First-principles data

compound	space group	case	theory	result
hexagonal Mo3 Se4 Te4 W1	No. 187	under biaxial strain of +2% in the (0001) plane	rev-vdW-DF2	unit-cell parameter a 3.487 Å; unit-cell parameter c 26.78 Å; ρ 7.643 g cm⁻³; mean nearest-neighbour distance 2.640 Å; shortest center-to-vertex distance in the Se coordination polyhedron 2.572 Å; longest Se–X distance (X = first-shell neighbor) 2.581 Å
monoclinic Pt1 Se4 Ta1	No. 10	pressurized to 6 GPa	PBE+D3(BJ)	unit-cell parameter a 5.425 Å; b lattice parameter 3.557 Å; unit-cell parameter c 6.088 Å; ρ 9.781 g cm⁻³; mean nearest-neighbour distance 2.538 Å; average of the 6 shortest interatomic distances from the Ta site 2.566 Å
orthorhombic Hf1 N4 Nb2 Ti1	No. 25	under biaxial strain of -1.5% in the (001) plane	GGA-PBEsol	unit-cell parameter a 3.035 Å; b lattice parameter 4.307 Å; unit-cell parameter c 6.280 Å; ρ 9.471 g cm⁻³; mean nearest-neighbour distance 2.140 Å; shortest center-to-vertex distance in the Nb coordination polyhedron 2.155 Å
Si2CO6	C2	-1.2% uniaxial strain along [010]	LDA	unit-cell parameter a 7.484 Å; b lattice parameter 4.744 Å; unit-cell parameter c 5.067 Å; ρ 3.031 g cm⁻³; mean nearest-neighbour distance 1.478 Å; shortest center-to-vertex distance in the Si coordination polyhedron 1.603 Å
orthorhombic Mo1 O6 Zr1	No. 25	-	GGA-PBEsol	unit-cell parameter a 3.863 Å; b lattice parameter 7.769 Å; unit-cell parameter c 4.122 Å; ρ 3.801 g cm⁻³; mean nearest-neighbour distance 1.890 Å; shortest center-to-vertex distance in the Mo coordination polyhedron 1.724 Å
trigonal Cd1 Mg1 O4 Zn2	No. 156	under biaxial strain of -1% in the (0001) plane	GGA-PBE	unit-cell parameter a 3.320 Å; unit-cell parameter c 11.11 Å; ρ 5.192 g cm⁻³; mean nearest-neighbour distance 2.010 Å; shortest center-to-vertex distance in the Mg coordination polyhedron 1.987 Å; longest Mg–X distance (X = first-shell neighbor) 2.006 Å
rhombohedral C2 Ge3	No. 160	-	rev-vdW-DF2	unit-cell parameter a 3.183 Å; unit-cell parameter c 50.97 Å; ρ 5.391 g cm⁻³; mean nearest-neighbour distance 1.990 Å
Ru2RhPt	P3m1	-	GGA-PBEsol	unit-cell parameter a 2.704 Å; unit-cell parameter c 17.46 Å; ρ 15.03 g cm⁻³; mean nearest-neighbour distance 2.644 Å; shortest center-to-vertex distance in the Ru coordination polyhedron 2.593 Å; longest Ru–X distance (X = first-shell neighbor) 2.735 Å